Q: What does MN15-L give for FeAuNi (space group I4mm, tetragonal)?
A: The density of states within about 0.2 eV of the Fermi level is 0.787 states/eV per atom, the mean Fermi velocity is 3.574 10⁵ m/s, the spin polarisation near the Fermi level is -67.63 % and the largest spin moment on one atom is 3.241 μB.

Q: What does revPBE0 give for Mn2Pb3Se2Te3 (space group R3m, rhombohedral) (remark: not the ground state)?
A: The net magnetic moment is 1.00 μB per atom.

Task: estimate the hybrid DFT (HSE06) result for LaNiN2 (space group P4/mmm, tetragonal).
Answer: volume 13.1 Å³ per atom

Task: estimate the PET-OMat-S (machine-learned potential) result for Sc6Ir3NiPd2 (space group Cmmm).
Answer: bulk modulus 128 GPa

Q: What does DFT (PBEsol) give for TaNbCN (space group Imm2, orthorhombic)?
A: The bulk modulus is 322 GPa.

Q: What does DFT (r2SCAN) give for ZnGa2SiAs4 (space group I-42m, tetragonal) (ε_biax = -1% in the (100) plane)?
A: The energy relative to the unstrained cell is 1.790 meV/atom and the mean in-plane stress, positive in tension is -1.314 GPa.

Q: What does r2SCAN+D3(BJ) give for TaPt2SeS4Te (space group Cm, monoclinic)?
A: The density of states within about 0.4 eV of the Fermi level is 0.229 states/eV per atom, the highest zone-centre vibration of the computed cell is 390.2 cm⁻¹ and the energy of mixing from TaPt2Se5Te and TaPt2S5Te in the Cm structure is -18.01 meV/atom.

Task: estimate the DFT (PBEsol) result for InGa3As3N (space group Pm, monoclinic) (+1.2% uniaxial strain parallel to [001]).
Answer: lowest optical phonon at the zone centre (negative if imaginary) 50.17 cm⁻¹

Q: What does DFT (r2SCAN) give for Ba3FeBi2O9 (space group P-3m1, trigonal) (external pressure of 3 GPa)?
A: The density of states within about 0.4 eV of the Fermi level is 0.080 states/eV per atom, the spin polarisation near the Fermi level is -22.67 % and the largest spin moment on one atom is 3.855 μB.

Task: estimate the DFT (r2SCAN) result for RuPdNi2Si8 (space group P4/mmm, tetragonal).
Answer: density 5.387 g/cm³, mean distance to the nearest neighbour 2.366 Å, lattice constant a 5.496 Å, lattice constant c 5.608 Å and mean distance from the Pd site to its 8 nearest neighbours 2.466 Å

Task: estimate the DFT (r2SCAN) result for Mg2Sc2Cu3Zn (space group P-4m2, tetragonal) (using the Mg2Sc2Au3Zn cell parameters).
Answer: density of states within about 0.2 eV of the Fermi level 0.640 states/eV per atom

Q: What does DFT (LDA) give for Ge3Te4 (space group R-3m)?
A: The computed band gap is 0.00 eV.